Simulation summary

hybrid DFT (HSE06) predicts that Au on Ga's site in zinc-blende GaAs (F-43m) (charge +1, spin 3/2, about C3v symmetry, nucleus: As with 4 Ga at 2.45 to 2.46 Å, 6.21 Å from the atom with the most spin, mean of 3 alike) (remark: the ground state is unsure; rough, as it's sensitive to the k-mesh) has a CQ(⁷⁵As) of 18.2 MHz and an asymmetry parameter η of 0.05.